[r²SCAN] ordered Hf0.5Ti0.5O2 (No. 18), Zr at the Hf position, 1 in 4: cell length a = 4.710 angstrom, unit-cell edge length b = 5.087 angstrom, c-axis lattice parameter = 5.630 angstrom, avg. dopant–NN distance (6 neighbors) = 2.097 angstrom, volume change per atom = 0.469 %
[DFT-LDA] ordered Sc0.875Al0.125N (No. 65), Mn at the Sc position (site 3 of 3), 1 in 14: cell length a = 6.202 angstrom, unit-cell edge length b = 17.38 angstrom, c-axis lattice parameter = 3.098 angstrom, avg. dopant–NN distance (6 neighbors) = 2.144 angstrom, volume change per atom = -1.613 %
[r²SCAN] LaPd2Ge2 (No. 139): cell length a = 4.386 angstrom, c-axis lattice parameter = 10.12 angstrom; vs lab value: a = 4.338, c = 10.063 Å (CeAl2Ga2 type)
[GGA-PBE] rock-salt ScN (remark: doubtful): cell length a = 4.511 angstrom, average nearest-neighbor distance = 2.256 angstrom; vs lab value: a = 4.505 Å (NaCl type)
[GGA-PBEsol] PdZnAl4 (No. 166): cell length a = 4.158 angstrom, c-axis lattice parameter = 20.57 angstrom
[GGA-PBE] ordered Ga1.5Al0.5O3 (No. 146): cell length a = 5.001 angstrom, c-axis lattice parameter = 13.50 angstrom
[GGA-PBE] CdZn2Se3 (No. 44): cell length a = 4.147 angstrom, unit-cell edge length b = 12.48 angstrom, c-axis lattice parameter = 5.911 angstrom, crystal density = 5.210 g/cm^3, average nearest-neighbor distance = 2.514 angstrom, shortest nearest-neighbor distance = 2.483 angstrom
[GGA-PBEsol] MoPb2 (No. 153), P at the Pb position, 1 in 18: cell length a = 5.466 angstrom, c-axis lattice parameter = 7.496 angstrom, avg. dopant–NN distance (14 neighbors) = 3.223 angstrom, volume change per atom = -0.008 %
[r²SCAN] PbAs2O6 (P-31m): cell length a = 4.895 angstrom, c-axis lattice parameter = 5.523 angstrom; vs lab value: a = 4.87, c = 5.49 Å (PbSb2O6 type)
[GGA-PBE] In3Ga2P3As2 (No. 8): cell length a = 7.170 angstrom, unit-cell edge length b = 4.171 angstrom, c-axis lattice parameter = 17.18 angstrom, crystal density = 4.742 g/cm^3, average nearest-neighbor distance = 2.511 angstrom, avg. distance from As to its 4 NNs = 2.573 angstrom
[GGA-PBEsol] ordered Cd0.75Zn0.25S (No. 38): cell length a = 4.027 angstrom, unit-cell edge length b = 8.087 angstrom, c-axis lattice parameter = 11.46 angstrom, crystal density = 4.724 g/cm^3, average nearest-neighbor distance = 2.424 angstrom, avg. distance from Cd to its 4 NNs = 2.513 angstrom
[GGA-PBEsol] TiSnGe2O8 (No. 65): cell length a = 6.426 angstrom, unit-cell edge length b = 6.487 angstrom, c-axis lattice parameter = 5.964 angstrom
[GGA-PBE] Nb2TiC3 (No. 164), N at the C position (next to 6 Nb), 8.33% N: cell length a = 3.136 angstrom, c-axis lattice parameter = 7.658 angstrom, avg. dopant–NN distance (6 neighbors) = 2.250 angstrom, volume change per atom = -0.341 %
[GGA-PBEsol] ordered Ge0.875Sn0.125 (No. 156), In at the Ge position (site 5 of 7), 14.3% In: cell length a = 4.115 angstrom, c-axis lattice parameter = 13.93 angstrom, avg. dopant–NN distance (4 neighbors) = 2.623 angstrom, volume change per atom = 5.004 %
[GGA-PBEsol] A15 Ta3Au (No. 223): cell length a = 5.172 angstrom; vs lab value: a = 5.224 Å (A15)
[r²SCAN] SnSi4Ge5 (Cm), Ga substituting for Si (site 4 of 4), 1 in 12: cell length a = 13.31 angstrom, unit-cell edge length b = 3.991 angstrom, c-axis lattice parameter = 9.795 angstrom, avg. dopant–NN distance (4 neighbors) = 2.443 angstrom, volume change per atom = 0.407 %
[r²SCAN] Al3PAs2 (No. 119): cell length a = 3.965 angstrom, c-axis lattice parameter = 16.82 angstrom
[PBE+D3(BJ)] NbMoWS6 (No. 1): cell length a = 5.562 angstrom, unit-cell edge length b = 5.562 angstrom, c-axis lattice parameter = 6.152 angstrom, crystal density = 5.969 g/cm^3, average nearest-neighbor distance = 2.409 angstrom, mean interlayer distance = 5.867 angstrom
[DFT-LDA] corundum-type In2S3, Hg at the In position, 1 in 12: cell length a = 6.525 angstrom, c-axis lattice parameter = 17.52 angstrom, avg. dopant–NN distance (6 neighbors) = 2.663 angstrom, volume change per atom = 0.276 %
[r2SCAN+D3(BJ)] SnPtS2Se2 (No. 6), Bi at the Se position (next to 1 Pt and 2 Sn), 1 in 8: cell length a = 5.695 angstrom, unit-cell edge length b = 3.673 angstrom, c-axis lattice parameter = 6.459 angstrom, avg. dopant–NN distance (3 neighbors) = 2.912 angstrom, volume change per atom = 1.352 %
[DFT-LDA] Ti2NbVO8 (No. 1): cell length a = 3.756 angstrom, unit-cell edge length b = 6.397 angstrom, c-axis lattice parameter = 6.461 angstrom
[r²SCAN] Sc2InGaO6 (No. 146), Si at the Ga position, 1 in 4: cell length a = 5.298 angstrom, c-axis lattice parameter = 14.20 angstrom, avg. dopant–NN distance (6 neighbors) = 1.841 angstrom, volume change per atom = -0.163 %
[GGA-PBEsol] ZnS (No. 8): cell length a = 6.562 angstrom, unit-cell edge length b = 3.789 angstrom, c-axis lattice parameter = 15.64 angstrom
[r²SCAN] TiMo2SnS8 (No. 12): cell length a = 11.79 angstrom, unit-cell edge length b = 6.646 angstrom, c-axis lattice parameter = 7.400 angstrom, crystal density = 4.140 g/cm^3, average nearest-neighbor distance = 2.431 angstrom, conventional unit cell angle β = 121.7 degrees